| Formula | Space group | Functional | Result |
|---|---|---|---|
| Nb₆LiO₁₂ | P2₁/c | r2SCANh | calculated band-gap energy 0.60 eV |
| C14 Os₂Zr(101̄3) slab | - | r²SCAN | surface energy σ 2.78 J/m² |
| Cu₂Ag₅I₈(110) slab | P4̄2m | r²SCAN | surface energy σ 0.13 J/m² |
| Zn₄CdHg₃Se₈ | P4̄ | G0W0 with spin-orbit coupling | calculated band-gap energy 1.11 eV |